Relaxed structures from a DFT study of ZrCp(NMe2)3 adsorbed on bare θ-TaN(0001), ending in Ta

They can include metastable forms and reference structures, such as a clean host or a free molecule. Learned potentials proposed many of the starting structures, and made any amorphous part.

A slab (C11H23N39Ta48Zr), relaxed in r2SCAN+rVV10 with the first 36 atoms held:
122
Lattice="10.1499 0 0 -5.0749 8.79 0 0 0 33" pbc="T T F"
Ta 0 0 5
Ta 5.075 0 5
Ta 2.537 1.465 5
Ta 7.612 1.465 5
Ta 0 2.93 5
Ta 5.075 2.93 5
Ta -2.537 4.395 5
Ta 2.537 4.395 5
Ta 0 5.86 5
Ta 5.075 5.86 5
Ta -2.537 7.325 5
Ta 2.537 7.325 5
N 3.383 0 6.44
N 8.458 0 6.44
N 0.846 1.465 6.44
N 5.921 1.465 6.44
N -1.692 2.93 6.44
N 3.383 2.93 6.44
N 0.846 4.395 6.44
N 5.921 4.395 6.44
N -1.692 5.86 6.44
N 3.383 5.86 6.44
N -4.229 7.325 6.44
N 0.846 7.325 6.44
Ta 0 0 7.88
Ta 5.075 0 7.88
Ta 2.537 1.465 7.88
Ta 7.612 1.465 7.88
Ta 0 2.93 7.88
Ta 5.075 2.93 7.88
Ta -2.537 4.395 7.88
Ta 2.537 4.395 7.88
Ta 0 5.86 7.88
Ta 5.075 5.86 7.88
Ta -2.537 7.325 7.88
Ta 2.537 7.325 7.88
N 8.459 0 9.318
N 0.845 1.463 9.318
N 5.919 1.465 9.318
N 3.384 2.928 9.318
N 8.455 2.933 9.322
N 0.846 4.395 9.317
N 5.922 4.398 9.327
N -1.697 5.859 9.326
N 3.387 5.859 9.322
N 0.845 7.323 9.318
N 5.922 7.32 9.326
N -1.694 8.786 9.322
Ta 2.535 1.459 10.761
Ta 7.61 1.469 10.761
Ta -0.003 2.933 10.76
Ta 5.078 2.934 10.766
Ta 2.543 4.395 10.761
Ta 7.61 4.397 10.787
Ta -0.005 5.86 10.764
Ta 5.078 5.859 10.788
Ta -2.54 7.32 10.785
Ta 2.542 7.324 10.76
Ta -5.072 8.785 10.764
Ta -0.004 8.785 10.76
N 3.384 0 12.188
N 8.458 0.008 12.161
N 0.838 1.469 12.162
N 5.912 1.457 12.163
N -1.689 2.925 12.191
N 3.382 2.919 12.164
N 0.854 4.399 12.161
N 5.921 4.395 12.214
N -1.696 5.857 12.21
N 3.378 5.859 12.192
N 0.854 7.32 12.162
N 5.921 7.319 12.212
Ta 5.096 0.009 13.639
Ta 10.117 0.048 13.615
Ta 7.617 1.437 13.641
Ta 2.536 1.488 13.64
Ta 0.025 2.919 13.633
Ta 5.042 2.872 13.616
Ta 2.511 4.384 13.64
Ta 0.057 5.856 13.614
Ta 2.515 7.34 13.635
Ta -2.527 4.389 13.738
Ta 5.063 5.863 13.742
Ta -2.538 7.322 13.724
H 2.658 1.125 15.834
H 7.711 1.803 15.832
H 2.796 4.633 15.858
N -2.282 7.784 15.942
H -0.369 8.735 15.861
H -0.393 2.996 15.966
N 7.84 3.932 15.972
N 4.567 5.828 15.985
H 2.797 7.019 15.964
H 1.093 0.265 16.12
H 6.139 2.652 16.111
H 4.317 3.716 16.165
H -0.334 6.959 16.171
C 2.161 0.246 16.336
C 7.205 2.674 16.336
H -0.372 4.749 16.309
H 4.301 7.916 16.315
C 3.799 4.652 16.37
Zr -3.372 5.869 16.404
C -0.89 7.875 16.366
C -0.938 3.834 16.469
C 3.793 6.967 16.473
H 2.301 0.477 17.403
H 7.338 2.425 17.4
H 3.518 4.671 17.434
H -0.791 8.122 17.434
H -0.915 3.576 17.539
H 3.55 6.858 17.541
H -1.035 5.611 18.732
C -2.105 5.759 18.734
C 7.055 4.75 18.792
C 5.794 5.37 18.813
C 5.997 6.774 18.78
C -2.766 7.001 18.762
H 5.235 7.536 18.826
H -2.288 7.965 18.797
H 7.235 3.69 18.86
H 4.846 4.864 18.898

A slab (C11H23N39Ta48Zr), relaxed in r2SCAN+rVV10 with the first 36 atoms held:
122
Lattice="10.1499 0 0 -5.0749 8.79 0 0 0 33" pbc="T T F"
Ta 0 0 5
Ta 5.075 0 5
Ta 2.537 1.465 5
Ta 7.612 1.465 5
Ta 0 2.93 5
Ta 5.075 2.93 5
Ta -2.537 4.395 5
Ta 2.537 4.395 5
Ta 0 5.86 5
Ta 5.075 5.86 5
Ta -2.537 7.325 5
Ta 2.537 7.325 5
N 3.383 0 6.44
N 8.458 0 6.44
N 0.846 1.465 6.44
N 5.921 1.465 6.44
N -1.692 2.93 6.44
N 3.383 2.93 6.44
N 0.846 4.395 6.44
N 5.921 4.395 6.44
N -1.692 5.86 6.44
N 3.383 5.86 6.44
N -4.229 7.325 6.44
N 0.846 7.325 6.44
Ta 0 0 7.88
Ta 5.075 0 7.88
Ta 2.537 1.465 7.88
Ta 7.612 1.465 7.88
Ta 0 2.93 7.88
Ta 5.075 2.93 7.88
Ta -2.537 4.395 7.88
Ta 2.537 4.395 7.88
Ta 0 5.86 7.88
Ta 5.075 5.86 7.88
Ta -2.537 7.325 7.88
Ta 2.537 7.325 7.88
N 0.842 1.459 9.319
N 5.927 1.464 9.319
N 3.382 2.929 9.312
N 8.454 2.925 9.323
N 0.845 4.395 9.312
N 5.921 4.399 9.318
N -1.694 5.861 9.32
N 3.386 5.866 9.326
N 0.851 7.325 9.32
N 5.917 7.323 9.327
N -1.693 8.787 9.318
N 3.383 8.788 9.333
Ta 2.537 4.399 10.749
Ta 5.08 0.002 10.759
Ta 2.533 1.459 10.752
Ta 7.615 1.46 10.79
Ta -0.003 2.925 10.755
Ta 5.078 2.932 10.752
Ta 7.611 4.393 10.765
Ta 0.004 5.863 10.758
Ta 5.075 5.864 10.782
Ta -2.543 7.323 10.771
Ta 2.54 7.328 10.792
Ta 5.07 8.782 10.79
N 3.38 2.923 12.145
N 3.39 0.001 12.17
N 0.85 1.464 12.161
N 5.921 1.471 12.174
N 8.457 2.922 12.183
N 0.84 4.395 12.153
N 5.925 4.392 12.178
N -1.698 5.861 12.173
N 3.389 5.866 12.207
N 0.84 7.331 12.179
N 5.926 7.309 12.212
N 3.382 8.786 12.251
Ta 5.063 0.006 13.609
Ta 2.579 1.496 13.619
Ta -0.004 2.931 13.599
Ta 5.068 2.921 13.585
Ta 2.494 4.362 13.607
Ta 7.594 4.396 13.643
Ta -0.043 5.859 13.611
Ta 0.105 0.047 13.714
Ta 5.057 5.844 13.724
Ta -2.483 7.32 13.679
Ta 2.502 7.336 13.739
Ta 7.62 1.483 13.777
C 3.167 5.679 15.324
H 2.651 4.639 15.557
H -2.3 8.097 15.714
H 5.266 4.974 15.811
N 0.817 0.119 15.947
H 2.348 1.651 15.888
H 7.129 3.831 15.873
C 4.498 5.748 16.009
N 7.352 1.715 16.05
H 1.296 6.686 16.065
C 2.383 6.733 16.093
H 5.776 0.307 16.235
H 0.687 2.237 16.183
H -3.608 6.891 16.159
H 5.247 1.987 16.316
C -3.252 7.904 16.299
Zr 8.804 0.082 16.407
C 1.369 1.405 16.378
C 7.656 3.071 16.509
H -1.428 3.284 16.483
C 6.057 1.301 16.612
C 4.318 6.301 17.293
H -2.89 8.015 17.331
C 3.026 6.841 17.395
H 1.603 1.395 17.453
H 7.281 3.259 17.522
H 6.077 1.257 17.71
H 5.049 6.271 18.089
H 2.546 7.171 18.307
N 9.064 0.806 18.415
H -4.431 8.382 18.521
H 7.391 1.993 18.921
C -0.034 0.148 19.167
C 8.261 1.529 19.373
H 0.574 0.875 19.731
H -1.31 2.327 19.869
H 4.634 8.227 19.909
H 7.898 0.865 20.177

A slab (C11H23N39Ta48Zr), relaxed in r2SCAN+rVV10 with the first 36 atoms held:
122
Lattice="10.1499 0 0 -5.0749 8.79 0 0 0 33" pbc="T T F"
Ta 0 0 5
Ta 5.075 0 5
Ta 2.537 1.465 5
Ta 7.612 1.465 5
Ta 0 2.93 5
Ta 5.075 2.93 5
Ta -2.537 4.395 5
Ta 2.537 4.395 5
Ta 0 5.86 5
Ta 5.075 5.86 5
Ta -2.537 7.325 5
Ta 2.537 7.325 5
N 3.383 0 6.44
N 8.458 0 6.44
N 0.846 1.465 6.44
N 5.921 1.465 6.44
N -1.692 2.93 6.44
N 3.383 2.93 6.44
N 0.846 4.395 6.44
N 5.921 4.395 6.44
N -1.692 5.86 6.44
N 3.383 5.86 6.44
N -4.229 7.325 6.44
N 0.846 7.325 6.44
Ta 0 0 7.88
Ta 5.075 0 7.88
Ta 2.537 1.465 7.88
Ta 7.612 1.465 7.88
Ta 0 2.93 7.88
Ta 5.075 2.93 7.88
Ta -2.537 4.395 7.88
Ta 2.537 4.395 7.88
Ta 0 5.86 7.88
Ta 5.075 5.86 7.88
Ta -2.537 7.325 7.88
Ta 2.537 7.325 7.88
N 0.845 1.461 9.32
N 5.926 1.464 9.321
N 3.381 2.927 9.316
N 8.453 2.925 9.323
N 0.845 4.396 9.313
N 5.919 4.398 9.318
N -1.694 5.862 9.319
N 3.385 5.863 9.326
N 0.85 7.325 9.319
N 5.918 7.321 9.326
N -1.693 8.789 9.319
N 3.382 8.789 9.329
Ta 5.081 0.003 10.762
Ta 2.537 1.461 10.76
Ta 7.615 1.461 10.789
Ta -0.002 2.928 10.755
Ta 5.076 2.93 10.758
Ta 2.535 4.394 10.753
Ta 7.608 4.395 10.764
Ta 0.003 5.863 10.759
Ta 5.075 5.859 10.78
Ta -2.541 7.324 10.768
Ta 2.538 7.326 10.782
Ta 5.071 8.784 10.78
N 0.852 1.48 12.162
N 5.929 1.472 12.184
N 3.38 2.92 12.164
N 8.454 2.93 12.184
N 0.837 4.391 12.158
N 5.92 4.394 12.184
N -1.7 5.872 12.18
N 3.384 5.857 12.208
N 0.844 7.331 12.173
N 5.921 7.298 12.198
N -1.681 8.788 12.174
N 3.384 8.787 12.236
Ta 5.095 0.002 13.621
Ta -0.038 2.944 13.601
Ta 5.086 2.922 13.597
Ta 2.513 4.344 13.613
Ta 7.589 4.403 13.622
Ta -0.049 5.857 13.611
Ta 0.054 0.03 13.65
Ta 2.548 1.464 13.668
Ta 5.043 5.87 13.731
Ta -2.514 7.343 13.678
Ta 2.502 7.301 13.708
Ta 7.632 1.467 13.802
C 3.161 5.677 15.35
N 1.533 0.111 15.405
H 1.988 2.311 15.353
H 2.653 4.626 15.556
H -2.895 6.779 15.59
H 1.216 6.646 15.936
C 1.953 1.366 16.049
H 5.297 5.152 15.985
C 2.296 6.719 16.046
H 5.731 0.044 16.05
N 7.42 1.337 16.095
C 4.428 5.808 16.153
C -2.969 7.766 16.161
Zr 3.949 8.551 16.275
H 5.359 1.758 16.374
H 7.117 3.41 16.408
C 6.086 0.954 16.562
H 2.899 1.278 16.588
H -1.358 2.877 16.604
H -1.995 8.008 16.587
H 1.165 1.741 16.71
C 7.756 2.595 16.789
H -3.65 7.442 16.954
C 4.111 6.327 17.425
C 2.804 6.867 17.408
H 6.074 0.736 17.644
H 7.592 2.511 17.871
N -0.243 0.436 18.132
H 1.873 0.331 18.247
H 4.776 6.329 18.28
H 2.205 7.126 18.27
H 7.855 0.56 18.664
C 0.994 0.407 18.88
C 8.845 0.539 19.121
H 1.114 1.314 19.494
H -4.054 8.344 19.581
H 8.945 1.46 19.717
H 3.785 8.481 19.829

A slab (C11H23N39Ta48Zr), relaxed in r2SCAN+rVV10 with the first 36 atoms held:
122
Lattice="10.1499 0 0 -5.0749 8.79 0 0 0 33" pbc="T T F"
Ta 0 0 5
Ta 5.075 0 5
Ta 2.537 1.465 5
Ta 7.612 1.465 5
Ta 0 2.93 5
Ta 5.075 2.93 5
Ta -2.537 4.395 5
Ta 2.537 4.395 5
Ta 0 5.86 5
Ta 5.075 5.86 5
Ta -2.537 7.325 5
Ta 2.537 7.325 5
N 3.383 0 6.44
N 8.458 0 6.44
N 0.846 1.465 6.44
N 5.921 1.465 6.44
N -1.692 2.93 6.44
N 3.383 2.93 6.44
N 0.846 4.395 6.44
N 5.921 4.395 6.44
N -1.692 5.86 6.44
N 3.383 5.86 6.44
N -4.229 7.325 6.44
N 0.846 7.325 6.44
Ta 0 0 7.88
Ta 5.075 0 7.88
Ta 2.537 1.465 7.88
Ta 7.612 1.465 7.88
Ta 0 2.93 7.88
Ta 5.075 2.93 7.88
Ta -2.537 4.395 7.88
Ta 2.537 4.395 7.88
Ta 0 5.86 7.88
Ta 5.075 5.86 7.88
Ta -2.537 7.325 7.88
Ta 2.537 7.325 7.88
N 8.456 0 9.318
N 0.846 1.464 9.316
N 5.92 1.469 9.326
N 3.39 2.93 9.322
N 8.453 2.932 9.323
N 0.845 4.395 9.316
N 5.92 4.394 9.334
N -1.695 5.855 9.322
N 3.387 5.86 9.324
N 0.845 7.323 9.321
N 5.917 7.319 9.323
N -1.691 8.789 9.317
Ta 5.076 0.002 10.762
Ta 2.543 1.466 10.755
Ta 7.609 1.469 10.771
Ta -0.001 2.932 10.753
Ta 5.079 2.933 10.793
Ta 2.543 4.395 10.76
Ta 7.607 4.395 10.785
Ta -0.005 5.855 10.764
Ta 5.074 5.856 10.79
Ta -2.543 7.319 10.761
Ta 2.538 7.325 10.763
Ta 5.072 8.787 10.757
N 8.458 0.001 12.181
N 0.847 1.458 12.156
N 5.92 1.462 12.199
N -1.687 2.933 12.195
N 3.387 2.93 12.182
N 0.849 4.392 12.163
N -1.697 5.861 12.188
N 3.379 5.864 12.187
N 0.845 7.318 12.171
N 5.914 7.329 12.178
N -1.696 8.784 12.161
N 5.915 4.396 12.254
Ta 0.008 0.008 13.618
Ta 2.513 1.45 13.618
Ta 7.634 1.462 13.64
Ta 0.044 2.917 13.611
Ta 2.516 4.395 13.609
Ta 0.03 5.876 13.648
Ta 2.525 7.333 13.642
Ta -2.519 7.353 13.613
Ta -0.018 8.748 13.623
Ta -2.524 4.405 13.735
Ta 5.02 2.918 13.771
Ta 5.034 5.885 13.752
H 6.006 1.37 14.627
C -1.577 2.957 15.328
H -0.479 2.869 15.641
H 8.113 2.06 15.819
H -0.16 5.064 15.816
N -2.116 4.228 15.853
N 4.956 6.365 16.027
H 3.115 7.432 16.019
H -4.809 8.473 15.971
H 4.608 0.512 16.125
H 2.61 1.961 16.078
N 4.634 2.641 16.109
H 2.794 3.722 16.123
H -3.359 7.445 16.13
C -1.084 5.068 16.448
H 2.972 5.706 16.434
C 5.737 7.534 16.422
C 3.23 2.786 16.487
Zr 5.911 4.407 16.471
H -1.433 6.092 16.549
C 3.602 6.582 16.551
H 6.131 1.228 16.7
C 5.048 1.355 16.694
H -0.747 4.689 17.423
H -4.449 7.712 17.508
H 3.1 2.747 17.58
H 3.618 6.879 17.609
H 4.672 1.262 17.718
H -1.953 3.48 18.615
H -2.489 6.132 18.602
C 7.225 3.942 18.701
C 6.942 5.331 18.681
C 6.015 3.254 18.878
C 5.553 5.484 18.867
H 5.917 2.188 18.976
C 4.971 4.207 18.962
H 5.029 6.42 18.958
H 3.925 4.001 19.134

A slab (C11H23N39Ta48Zr), relaxed in r2SCAN+rVV10 with the first 36 atoms held:
122
Lattice="10.1499 0 0 -5.0749 8.79 0 0 0 33" pbc="T T F"
Ta 0 0 5
Ta 5.075 0 5
Ta 2.537 1.465 5
Ta 7.612 1.465 5
Ta 0 2.93 5
Ta 5.075 2.93 5
Ta -2.537 4.395 5
Ta 2.537 4.395 5
Ta 0 5.86 5
Ta 5.075 5.86 5
Ta -2.537 7.325 5
Ta 2.537 7.325 5
N 3.383 0 6.44
N 8.458 0 6.44
N 0.846 1.465 6.44
N 5.921 1.465 6.44
N -1.692 2.93 6.44
N 3.383 2.93 6.44
N 0.846 4.395 6.44
N 5.921 4.395 6.44
N -1.692 5.86 6.44
N 3.383 5.86 6.44
N -4.229 7.325 6.44
N 0.846 7.325 6.44
Ta 0 0 7.88
Ta 5.075 0 7.88
Ta 2.537 1.465 7.88
Ta 7.612 1.465 7.88
Ta 0 2.93 7.88
Ta 5.075 2.93 7.88
Ta -2.537 4.395 7.88
Ta 2.537 4.395 7.88
Ta 0 5.86 7.88
Ta 5.075 5.86 7.88
Ta -2.537 7.325 7.88
Ta 2.537 7.325 7.88
N 3.384 0.001 9.332
N 0.849 1.464 9.329
N 5.92 1.463 9.325
N 3.38 2.929 9.328
N 8.457 2.927 9.323
N 0.842 4.396 9.324
N 5.92 4.393 9.32
N -1.69 5.861 9.327
N 3.376 5.865 9.329
N -4.226 7.325 9.322
N 0.851 7.325 9.336
N 3.381 8.784 9.331
Ta 5.075 -0.001 10.773
Ta 2.537 1.467 10.78
Ta 7.612 1.46 10.765
Ta -0.001 2.927 10.762
Ta 5.071 2.928 10.762
Ta 2.53 4.396 10.765
Ta 7.612 4.391 10.758
Ta -0.002 5.865 10.771
Ta 5.072 5.861 10.752
Ta -2.53 7.325 10.768
Ta 2.535 7.324 10.795
Ta -5.074 8.786 10.763
N 3.375 0.015 12.21
N 8.473 0.003 12.198
N 0.863 1.46 12.202
N 5.928 1.479 12.174
N 3.364 2.938 12.21
N 8.453 2.916 12.181
N 0.83 4.393 12.177
N 5.92 4.404 12.166
N 3.392 5.845 12.183
N -1.697 5.858 12.188
N 0.857 7.326 12.228
N 5.926 7.314 12.161
Ta 5.096 0.078 13.623
Ta 7.666 1.46 13.633
Ta -0.018 2.952 13.622
Ta 5.095 2.964 13.615
Ta 2.547 4.393 13.622
Ta 7.605 4.381 13.63
Ta -0.032 5.785 13.639
Ta 5.079 5.807 13.596
Ta -5.017 8.782 13.615
Ta -2.614 7.309 13.654
Ta 2.513 1.49 13.778
Ta 2.556 7.332 13.826
H -0.916 7.355 14.528
H 4.352 1.51 14.651
C -3.505 8.746 15.394
C 1.127 8.1 15.497
C 1.209 6.639 15.58
H 0.328 5.971 15.758
H -3.055 7.768 15.751
H -4.536 8.746 15.815
N 2.299 1.101 15.948
C 2.453 8.566 15.863
C 2.526 6.262 16.022
H 7.791 0.816 16.072
C 3.275 7.445 16.212
H 2.84 5.264 16.309
H 0.549 2.175 16.438
H 5.893 3.25 16.361
Zr 4.302 0.476 16.541
H 4.275 7.478 16.617
C 1.523 1.911 16.881
H 2.064 2.836 17.087
C 5.617 3.224 17.421
H -3.083 6.812 17.459
H 5 4.114 17.622
H -1.778 5.659 17.743
H 1.35 1.374 17.826
N 4.913 2.005 17.76
N -1.2 7.692 17.791
H 6.544 3.324 18.006
C -2.169 6.647 18.03
H 0.459 6.497 18.364
H 0.763 8.236 18.39
C -0.002 7.47 18.588
H -2.441 6.6 19.095
C 4.59 1.979 19.177
H 4.034 1.077 19.44
H 3.97 2.845 19.451
H -0.218 7.507 19.665
H 5.497 2.02 19.798

A slab (C11H23N39Ta48Zr), relaxed in r2SCAN+rVV10 with the first 36 atoms held:
122
Lattice="10.1499 0 0 -5.0749 8.79 0 0 0 33" pbc="T T F"
Ta 0 0 5
Ta 5.075 0 5
Ta 2.537 1.465 5
Ta 7.612 1.465 5
Ta 0 2.93 5
Ta 5.075 2.93 5
Ta -2.537 4.395 5
Ta 2.537 4.395 5
Ta 0 5.86 5
Ta 5.075 5.86 5
Ta -2.537 7.325 5
Ta 2.537 7.325 5
N 3.383 0 6.44
N 8.458 0 6.44
N 0.846 1.465 6.44
N 5.921 1.465 6.44
N -1.692 2.93 6.44
N 3.383 2.93 6.44
N 0.846 4.395 6.44
N 5.921 4.395 6.44
N -1.692 5.86 6.44
N 3.383 5.86 6.44
N -4.229 7.325 6.44
N 0.846 7.325 6.44
Ta 0 0 7.88
Ta 5.075 0 7.88
Ta 2.537 1.465 7.88
Ta 7.612 1.465 7.88
Ta 0 2.93 7.88
Ta 5.075 2.93 7.88
Ta -2.537 4.395 7.88
Ta 2.537 4.395 7.88
Ta 0 5.86 7.88
Ta 5.075 5.86 7.88
Ta -2.537 7.325 7.88
Ta 2.537 7.325 7.88
N 3.379 0.002 9.322
N 8.463 -0.001 9.325
N 0.844 1.463 9.333
N 5.921 1.467 9.316
N -1.688 2.928 9.322
N 3.379 2.926 9.323
N 0.844 4.389 9.323
N 5.918 4.397 9.32
N -1.691 5.86 9.318
N 3.385 5.86 9.319
N -4.232 7.329 9.327
N 0.845 7.323 9.317
Ta 0.001 0.002 10.796
Ta 5.077 0.004 10.753
Ta 2.532 1.462 10.782
Ta 7.615 1.464 10.765
Ta -0.001 2.921 10.785
Ta 5.071 2.932 10.76
Ta -2.536 4.393 10.757
Ta 2.534 4.393 10.761
Ta 0.002 5.851 10.759
Ta 5.075 5.867 10.771
Ta -2.541 7.327 10.765
Ta 2.54 7.327 10.755
N 8.458 0.01 12.192
N 5.923 1.473 12.174
N 3.378 2.933 12.179
N 8.443 2.929 12.184
N 0.842 4.379 12.186
N 5.926 4.389 12.174
N -1.688 5.859 12.171
N 3.388 5.855 12.179
N -4.225 7.33 12.212
N 0.826 7.319 12.158
N -1.675 8.782 12.171
N 0.848 1.462 12.261
Ta 7.588 1.476 13.636
Ta 5.117 2.939 13.633
Ta 2.558 4.37 13.6
Ta 7.59 4.386 13.614
Ta -0.04 5.866 13.644
Ta -2.486 7.309 13.622
Ta 2.475 7.3 13.631
Ta -0.028 8.773 13.612
Ta 2.619 1.473 13.725
Ta -0.021 2.973 13.724
Ta 5.065 5.862 13.66
Ta -0.003 0.04 13.797
C 3.238 8.658 15.37
C 3.654 6.318 15.487
C 5.02 7.093 15.6
C 2.571 7.344 15.723
H 7.732 0.735 15.765
H -0.218 5.588 15.947
C 4.674 8.522 15.919
N 3.146 1.401 16.024
H 5.008 2.448 16.065
N -0.131 3.452 16.083
H 3.526 5.422 16.098
H 1.429 4.875 16.158
H 5.804 6.677 16.233
Zr 1.008 1.627 16.276
H -0.503 8.617 16.283
H 3.559 3.436 16.406
H -2.183 3.948 16.418
C 0.381 4.767 16.432
H -2.191 8.113 16.367
C 3.569 0.136 16.633
C 4.006 2.454 16.558
H 1.971 7.28 16.623
H 8.37 2.264 16.699
C -1.399 3.279 16.808
H 4.674 8.734 16.997
H 0.274 4.972 17.51
H 4.202 2.309 17.63
H 3.603 0.221 17.729
H -1.262 3.487 17.879
N 0.959 1.169 18.343
H 1.754 3.128 18.27
H 5.374 8.022 18.79
C 1.519 2.331 18.997
C 0.708 0.115 19.29
H 2.46 2.11 19.528
H 0.827 2.782 19.727
H -3.447 8.59 19.809
H -0.007 0.418 20.072

A slab (C11H23N39Ta48Zr), relaxed in rev-vdW-DF2 with the first 36 atoms held:
122
Lattice="10.1844 0 0 -5.0922 8.8199 0 0 0 33.1122" pbc="T T F"
Ta 0 0 5.017
Ta 5.092 0 5.017
Ta 2.546 1.47 5.017
Ta 7.638 1.47 5.017
Ta 0 2.94 5.017
Ta 5.092 2.94 5.017
Ta -2.546 4.41 5.017
Ta 2.546 4.41 5.017
Ta 0 5.88 5.017
Ta 5.092 5.88 5.017
Ta -2.546 7.35 5.017
Ta 2.546 7.35 5.017
N 3.394 0 6.462
N 8.487 0 6.462
N 0.849 1.47 6.462
N 5.941 1.47 6.462
N -1.698 2.94 6.462
N 3.395 2.94 6.462
N 0.849 4.41 6.462
N 5.941 4.41 6.462
N -1.698 5.88 6.462
N 3.394 5.88 6.462
N -4.243 7.35 6.462
N 0.849 7.35 6.462
Ta 0 0 7.907
Ta 5.092 0 7.907
Ta 2.546 1.47 7.907
Ta 7.638 1.47 7.907
Ta 0 2.94 7.907
Ta 5.092 2.94 7.907
Ta -2.546 4.41 7.907
Ta 2.546 4.41 7.907
Ta 0 5.88 7.907
Ta 5.092 5.88 7.907
Ta -2.546 7.35 7.907
Ta 2.546 7.35 7.907
N 5.941 1.473 9.349
N 0.848 7.348 9.349
N 3.391 0.002 9.354
N 8.492 0 9.356
N 0.848 1.468 9.365
N -1.694 2.938 9.354
N 3.391 2.936 9.355
N 0.847 4.404 9.355
N 5.938 4.413 9.352
N -1.696 5.881 9.35
N 3.396 5.88 9.35
N -4.246 7.354 9.358
Ta 0.001 0.003 10.831
Ta 5.095 0.005 10.79
Ta 2.541 1.468 10.818
Ta 7.641 1.469 10.801
Ta -0.002 2.931 10.821
Ta 5.089 2.943 10.797
Ta -2.545 4.409 10.795
Ta 2.543 4.408 10.798
Ta 0.003 5.871 10.795
Ta 5.093 5.888 10.807
Ta -2.549 7.352 10.801
Ta 2.549 7.353 10.79
N 8.489 0.009 12.231
N 5.944 1.479 12.216
N 3.39 2.942 12.219
N 8.472 2.938 12.226
N 0.844 4.393 12.227
N 5.945 4.407 12.216
N -1.692 5.878 12.209
N 3.399 5.877 12.219
N 0.83 7.344 12.2
N -4.24 7.36 12.249
N -1.681 8.813 12.212
N 0.851 1.468 12.299
Ta 2.563 4.381 13.644
Ta 7.617 1.484 13.677
Ta 5.134 2.951 13.676
Ta 7.615 4.406 13.66
Ta -0.042 5.888 13.685
Ta 5.078 5.891 13.704
Ta -2.495 7.338 13.663
Ta 2.49 7.326 13.672
Ta -0.025 8.8 13.657
Ta 0.001 0.038 13.838
Ta 2.626 1.48 13.769
Ta -0.018 2.982 13.768
C 3.246 8.696 15.416
C 3.665 6.353 15.547
C 5.026 7.125 15.657
H 7.75 0.751 15.81
C 2.576 7.38 15.774
H -0.221 5.607 15.98
C 4.684 8.562 15.969
N 3.163 1.407 16.059
H 5.027 2.476 16.098
N -0.142 3.46 16.124
H 1.436 4.879 16.188
H 3.533 5.449 16.16
Zr 1.012 1.629 16.317
H 5.82 6.707 16.291
H -0.487 8.652 16.313
H 3.556 3.456 16.446
H -2.202 3.983 16.44
H -2.185 8.137 16.401
C 0.381 4.777 16.469
C 4.016 2.471 16.596
C 3.594 0.14 16.669
H 8.368 2.285 16.738
H 1.961 7.319 16.676
C -1.421 3.302 16.843
H 4.681 8.781 17.056
H 0.277 4.99 17.556
H 4.219 2.325 17.676
H 3.633 0.226 17.774
H -1.29 3.521 17.922
N 0.986 1.191 18.398
H 1.738 3.178 18.372
H 5.452 8.04 18.803
C 1.51 2.357 19.084
C 0.744 0.11 19.326
H 2.455 2.143 19.63
H 0.791 2.776 19.82
H -3.422 8.625 19.858
H 0.006 0.387 20.109
